Simulation summary

Q: What does r²SCAN on r²SCAN+rVV10 geometries give for intact adsorbed NbCl5 on bare NiAl(110) (coverage 1.08 per nm²)?
A: The adsorbate-modified work function is 5.70 eV.

Q: What does HISS give for a gallium dangling bond back-bonded to three N atoms with an H atom added, near the interface of Si3N4 on GaN(1-100) (d_int = 0.6 Å (in GaN, from interface #1)) (remark: one site in one model; a lower structure may be missing; not checked against measurements)?
A: The energy of reaction for passivation, with the atomic chemical potential fixed by H2 molecules and EF at the centre of the GaN band gap (negative if energy is released) is 0.56 eV.

Task: estimate the PBEsol ΔSCF on r²SCAN geometries result for In on Ga's site next to interstitial O in β-Ga2O3 [C2/m] (charge -2, on the O site with 3 Ga at 1.84 to 1.94 Å and the Ga site with 6 O at 1.94 to 2.07 Å, atom: Ga with 5 O at 1.88 to 1.94 Å, 1.9 Å from the defect) (remark: such values missed their lab check, which had only other elements).
Answer: Ga 2p binding energy shift with respect to the corresponding site in the pristine bulk -1.11 eV and Ga 2p binding energy minus its site-averaged value in the defect-free lattice -1.05 eV

Task: estimate the ωB97M-V/SMD//B3LYP-D4 result for the aqueous cleavage of the Ge-Ge bond of GeH(GeH3)2-GeH3 (a cluster model of germanium) by HF with H3O⁺ (3 further explicit waters, etchant at 1 mol/L, its parts already together, dissociative path) (remark: this method missed its lab check; the change with temperature is unreliable; ωB97M-V's barriers for Ge and SiGe are far above those from measured etch rates).
Answer: ΔG‡ at 80 °C (maximum rise in G from the reactants or any prior minimum) 182.7 kJ mol⁻¹ and log10 of the pseudo-first-order Eyring rate constant per bond in s⁻¹ at 80 °C and 1 mol/L preassociated etchant -14.1

Task: estimate the DD-r²SCAN result for Sc on Al's site next to a vacancy of N in wurtzite AlN [P63mc] (in its lowest form at each charge) (remark: not checked against measurements).
Answer: charge-state transition level (+1/0) referenced to the VBM 4.11 eV, pressure coefficient of ε(+1/0) − EV 1 meV/GPa and pressure coefficient of the (+1/0) transition level relative to the conduction band, as depth below the CBM 43 meV/GPa

Task: estimate the HISS result for C on O's site in monoclinic ZrO2 [P21/c] (on the O site with 3 Zr neighbours at a mean 2.09 Å, net spin 0 μB at charge +6 and 1 μB at charge +5) (remark: it has rearranged away from the named sites; one charge is never the lowest (negative U); an unsure charge correction; this method missed its lab check).
Answer: charge-state transition level (+6/+5) referenced to the VBM 3.54 eV and charge-state transition level (+6/+5) under the CBM 2.60 eV

Q: What does rev-vdW-DF2 give for the reaction MoO2(acac)2* → MoO2(CH3C(O)CHC(CH2)O)(acac)* + H* on Mo(321) precovered with 7.8 O per nm² (1.67 nm² cell, acac: acetylacetonate)?
A: The dTS(C-H), breaking bond is 1.51 Å, the magnitude of the imaginary frequency at the transition state in the rigid-slab approximation is 958 cm-1, the net atomic Bader charges summed over the adsorbate in the transition state is -2.17 e and the zero-point vibrational energy correction to the forward reaction barrier is -0.13 eV.

Q: What does PBEsol on HSE06 geometries give for a pair made of a substitutional Be atom and a substitutional As atom in cubic diamond (C) (charge 0, spin 1/2, about C3v symmetry, nucleus: C with 3 C at 1.51 to 1.54 Å and 1 Be at 1.62 Å, 2.49 Å from the atom with the most spin, mean of 3 alike)?
A: The A_iso(¹³C) is 23.1 MHz, the axial component b of the carbon-13 hyperfine tensor (A∥ = a + 2b) is 12.1 MHz and the local spin population from Voronoi analysis is 0.097 electrons.

Q: What does PBEsol on r²SCAN geometries give for vacancy-mediated Na diffusion in OsAl [Pm-3m, cubic] (Al-site substitutional–vacancy pair, vacancy also on the Al site) (remark: the same calculation in r2SCAN missed its lab check; a lower, disordered structure isn't counted)?
A: The Ea for diffusion at constant cv is 2.81 eV.

Task: estimate the PBE0-D3(BJ)//ωB97X-D3(BJ) result for gaseous SbH(iPr)2 (name: hydridodiisopropylantimony) (remark: not checked against measurements; the ion is at best metastable).
Answer: adiabatic EA -0.60 eV and anion vertical detachment energy 0.41 eV

Task: estimate the r²SCAN-D4/SMD//B3LYP-D4 with no outer waters result for the aqueous conversion of [HfCl3(H2O)4]⁺ (pentagonal bipyramidal, singlet) to [HfCl3(H2O)3]⁺ (octahedral, singlet) (water gained or lost referenced to the liquid) (remark: not checked against measurements).
Answer: standard Gibbs energy change at 25 °C 5.8 kJ mol⁻¹

Task: estimate the r²SCAN result for the polar Pca2₁ phase of HfO2 with 12.5 cat.% Y and compensating vacancies on 3.12% of O sites (on a (001) polar-phase template at -2% epitaxial strain, in its own energetically favored orientation, one Hf28Y4O62 quasirandom configuration) (remark: not checked against measurements).
Answer: calculated VBM–CBM gap (counting any defect levels) 4.34 eV

Q: What does rev-vdW-DF2//r²SCAN+rVV10 give for the PH3 adsorption complex on an isolated two-dimensional MoSe2 single layer (molecular adsorption, coverage 0.66 nm⁻²) (remark: not checked against measurements)?
A: The adsorption energy (negative if bound) is -0.18 eV.

Task: estimate the r²SCAN ΔSCF on r²SCAN+rVV10 geometries result for a C atom (bonded to H and 2 C, and to 3 W of the surface) of intact adsorbed (benzene)(1,3-cyclohexadiene)ruthenium on W(110) (clean surface) (adsorption density 0.88 nm⁻²) (remark: its lab check passed, but had no case like this; partly dissociated, with a bond stretched by over 18%).
Answer: C 1s BE (vs. EF, one-point calibration to experiment) 284.75 eV

Task: estimate the r²SCAN+rVV10//rev-vdW-DF2 result for the sublimation Mg2(C9H21Si2)4(s) → Mg2(C9H21Si2)4(g) (C9H21Si2 has SMILES C[Si](C)(C)C=C[CH-][Si](C)(C)C) (molecular crystal, space group P21, 2 formula units per primitive cell) (remark: the same calculation in rev-vdW-DF2 missed its lab check on differences between like compounds).
Answer: sublimation energy at 0 K without ZPE 199.4 kJ mol⁻¹ and approximate solid-to-gas enthalpy change at 298 K (static energy change − 2RT) 194.5 kJ mol⁻¹

Q: What does HSE06 ΔSCF on r²SCAN geometries give for an O atom (of a hydroxyl; neighbours Ga at 1.89 Å (which has 4 O), Zn at 2.15 Å (4 O), Zn at 2.15 Å (5 O); H at 0.977 Å; 0.98 Å from the defect) at interstitial H (charge +1; as a hydroxyl; nearest metals Ga at 2.3 Å, Zn at 2.6 Å, Zn at 2.6 Å, Ga at 3.1 Å and Zn at 3.1 Å) in amorphous Ga-Zn oxide (Ga:Zn = 2:1) (remark: a learned potential made the glass; without the cell's charged background, about 0.2 eV higher per unit of positive charge)?
A: The O 1s binding energy relative to the average for oxygen in the defect-free film is 1.83 eV.